{"compound": "tetragonal Al2Pt9W", "space_group": "P4/mmm", "system": "neutral tungsten vacancy, μ_W at the W-rich limit", "method": "r2SCAN meta-GGA", "ΔEf [eV]": -0.27}
{"compound": "beta-gallium(III) selenide", "space_group": "Cc", "system": "neutral gallium vacancy, 4a position, fractional coordinates 0, 0.09, 0, gallium-rich environment", "method": "r2SCAN meta-GGA", "ΔEf [eV]": 3.28}
{"compound": "hexagonal RhV2C", "space_group": "P6_3/mmc", "system": "neutral rhodium vacancy, μ_Rh at the Rh-rich limit", "method": "r2SCAN meta-GGA", "ΔEf [eV]": 3.16}
{"compound": "monoclinic gallium oxide", "system": "neutral gallium vacancy, 4i, frac. coords. 0.09 0 0.29, μ_Ga at the Ga-rich limit", "method": "r2SCAN meta-GGA", "ΔEf [eV]": 9.58}
{"compound": "hexagonal RbGe3TaO9", "space_group": "P-6c2", "system": "neutral germanium vacancy, μ_Ge at the Ge-rich limit", "method": "r2SCAN meta-GGA", "ΔEf [eV]": 9.30}
{"compound": "ferroelectric LiNbO3", "space_group": "R3c", "system": "neutral Nb vacancy, Nb-rich", "method": "r2SCAN meta-GGA", "ΔEf [eV]": 13.81}
{"compound": "scandium aluminate perovskite", "system": "neutral aluminum vacancy, μ_Al at the Al-rich limit", "method": "r2SCAN meta-GGA", "ΔEf [eV]": 13.07}
{"compound": "lacunar spinel Mo4GaS8", "space_group": "F-43m", "system": "neutral sulfur vacancy, Wyckoff position 16e at (0.14, 0.14, 0.14), S-rich limit", "method": "r2SCAN meta-GGA", "ΔEf [eV]": 3.37}
{"compound": "brucite magnesium hydroxide", "space_group": "P-3m1", "system": "neutral oxygen vacancy, μ_O at the O-rich limit", "method": "r²SCAN+rVV10", "ΔEf [eV]": 4.28}
{"compound": "monoclinic SrN (strontium mononitride)", "space_group": "C2/m", "system": "neutral nitrogen vacancy, 4i, frac. coords. 0.25 0 0.75, μ_N at the N-rich limit", "method": "r2SCAN meta-GGA", "ΔEf [eV]": 1.37}
{"compound": "MoPt2-type Pt2V", "system": "neutral vanadium vacancy, μ_V at the V-rich limit", "method": "r2SCAN meta-GGA", "ΔEf [eV]": 3.33}
{"compound": "monoclinic Ga2InAs3", "space_group": "Cc", "system": "neutral arsenic vacancy, 4a position, fractional coordinates 0.36, 0.41, 0.11, arsenic-rich environment", "method": "r²SCAN+rVV10", "ΔEf [eV]": 2.97}
{"compound": "cubic Ti7HfN8", "space_group": "Fm-3m", "system": "neutral hafnium vacancy, μ_Hf at the Hf-rich limit", "method": "r2SCAN meta-GGA", "ΔEf [eV]": 2.57}
{"compound": "tetragonal ZrHf7O16", "space_group": "I-4m2", "system": "neutral oxygen vacancy, 8i, frac. coords. 0.25 0 0.4, μ_O at the O-rich limit", "method": "r2SCAN meta-GGA", "ΔEf [eV]": 6.36}
{"compound": "AlB2-type ZrB2", "space_group": "P6/mmm", "system": "neutral Zr vacancy, Zr-rich", "method": "r2SCAN meta-GGA", "ΔEf [eV]": 5.45}
{"compound": "hexagonal Al2CuAgO4", "space_group": "P-6m2", "system": "neutral copper vacancy, μ_Cu at the Cu-rich limit", "method": "r2SCAN meta-GGA", "ΔEf [eV]": 1.02}
{"compound": "orthorhombic W3Ta", "space_group": "Cmcm", "system": "neutral tungsten vacancy, 8g (0.25, 0.37, 0.25), tungsten-rich growth", "method": "r2SCAN meta-GGA", "ΔEf [eV]": 3.99}
{"compound": "tetragonal CdHg2MgTe4", "space_group": "I-42m", "system": "neutral magnesium vacancy, μ_Mg at the Mg-rich limit", "method": "r²SCAN+rVV10", "ΔEf [eV]": 3.32}
{"compound": "orthorhombic Pd2Ta", "space_group": "Immm", "system": "neutral tantalum vacancy, μ_Ta at the Ta-rich limit", "method": "r2SCAN meta-GGA", "ΔEf [eV]": 2.72}
{"compound": "hexagonal Pt2Si3", "space_group": "P6_3/mmc", "system": "neutral silicon vacancy, 4f site at (1/3, 2/3, 0.56), Si-rich limit", "method": "r2SCAN meta-GGA", "ΔEf [eV]": 0.60}
{"compound": "chalcopyrite cadmium tin arsenide", "system": "neutral tin vacancy, μ_Sn at the Sn-rich limit", "method": "r²SCAN+rVV10", "remark": "ends as As on Sn's site beside a vacancy of As", "ΔEf [eV]": 1.96}
{"compound": "stannite-type SnHgCu2Te4", "system": "neutral tellurium vacancy, μ_Te at the Te-rich limit", "method": "r²SCAN+rVV10", "remark": "ends as Hg on Te's site beside a vacancy of Hg", "ΔEf [eV]": 1.63}
{"compound": "Pd2ZrGa", "space_group": "Fm-3m", "system": "neutral Ga vacancy, Ga-rich", "method": "r2SCAN meta-GGA", "remark": "Another defect let the crystal relax to a form that is 8 meV per atom lower, so the crystal may be unstable, though in a metal so small a gain may come from the sampling of k-points", "ΔEf [eV]": 2.30}
{"compound": "rhombohedral Al9Ni3Y", "space_group": "R32", "system": "neutral aluminum vacancy, Al-rich growth conditions, 6c site at fractional coordinates (0, 0, 0.39)", "method": "r2SCAN meta-GGA", "ΔEf [eV]": 2.21}